Formula & Symmetry & System & Functional & Remark & Result \\
\hline
Cs4PF & Pmn21 & - & DFT-PBEsol & - & near-Fermi-level density of states (DOS, window half-width ≈ 0.4 eV) 0.314 states/eV per atom \\
WMo2ReS8 & Pmm2 & -1.2% uniaxial strain along [010] & rev-vdW-DF2 & - & near-Fermi-level density of states (DOS, window half-width ≈ 0.4 eV) 0.241 states/eV per atom; elastic strain energy 0.605 meV atom⁻¹; uniaxial normal stress (compression negative) -0.696 GPa \\
Si8C3Ge5 & Cm & +1.2% biaxial strain in the (001) plane & PBE+D3(BJ) & - & near-Fermi-level density of states (DOS, window half-width ≈ 0.4 eV) 0.129 states/eV per atom \\
W2VCN2 & P3m1 & at 2 gigapascals & DFT (r2SCAN) & - & near-Fermi-level density of states (DOS, window half-width ≈ 0.4 eV) 0.531 states/eV per atom \\
Sn3HfSe8 & P1 & - & DFT-PBEsol & - & near-Fermi-level density of states (DOS, window half-width ≈ 0.4 eV) 0.379 states/eV per atom \\
MoC & P63/mmc & - & DFT-PBE & doubtful: the average over energy may be far from the value at the Fermi level itself, and can even change the other way & near-Fermi-level density of states (DOS, window half-width ≈ 0.4 eV) 0.365 states/eV per atom \\
ordered Ni2Ge0.25Si0.75 & Imm2 & at 8 gigapascals & r²SCAN+rVV10 & - & near-Fermi-level density of states (DOS, window half-width ≈ 0.4 eV) 0.469 states/eV per atom \\
Mo3TaS8 & Imm2 & - & vdW-DF-C09 & - & near-Fermi-level density of states (DOS, window half-width ≈ 0.4 eV) 0.230 states/eV per atom \\
Mo2W3HfN6 & C2/m & at 6 gigapascals & DFT (LDA) & - & near-Fermi-level density of states (DOS, window half-width ≈ 0.4 eV) 0.352 states/eV per atom \\
ordered Hf0.5Zr0.5Mn2 & P63mc & without spin polarization & RPBE & - & near-Fermi-level density of states (DOS, window half-width ≈ 0.4 eV) 1.344 states/eV per atom \\
HfSnSe4 & Imma & - & DFT-PBEsol & - & near-Fermi-level density of states (DOS, window half-width ≈ 0.4 eV) 0.244 states/eV per atom \\
ordered Ta0.5Nb0.5WSe4 & Pmm2 & -3.6% biaxial strain parallel to (010), zero out-of-plane strain & r²SCAN+D3(BJ) & - & near-Fermi-level density of states (DOS, window half-width ≈ 0.4 eV) 0.361 states/eV per atom; elastic strain energy 42.95 meV atom⁻¹; mean in-plane stress (negative in compression) -9.395 GPa \\
ordered Hf0.5Ti0.5Ta0.5Nb0.5O4 & Cmm2 & - & TPSS & - & near-Fermi-level density of states (DOS, window half-width ≈ 0.4 eV) 0.385 states/eV per atom; spin polarization near the Fermi level 63.73 %; maximum site-projected spin moment 0.767 Bohr magnetons \\
HfMoTe4 & Pm & on the lattice of WMoTe4 & rVV10 & - & near-Fermi-level density of states (DOS, window half-width ≈ 0.4 eV) 0.399 states/eV per atom \\
Bi3Tl5 & I4/mcm & uniaxial strain ∥ [100]: -0.75% & DFT (LDA) & - & near-Fermi-level density of states (DOS, window half-width ≈ 0.4 eV) 0.518 states/eV per atom; elastic strain energy 0.113 meV atom⁻¹; uniaxial normal stress (compression negative) -0.148 GPa \\
K4CrPtF12 & R-3m & +1.5% biaxial strain in the (0001) plane, other dimensions held & DFT (r2SCAN) & doubtful & near-Fermi-level density of states (DOS, window half-width ≈ 0.4 eV) 0.210 states/eV per atom; spin polarization near the Fermi level 89.02 % \\